First-principles data

Mn3Fe2Ge3 (space group P6_3/mcm) by r2SCAN → μ_0M_s 1.55 T, electron spin polarisation at εF -34 %
NbMnPt6 (space group P4/mmm) by r2SCAN → μ_0M_s 0.47 T, electron spin polarisation at εF 6 %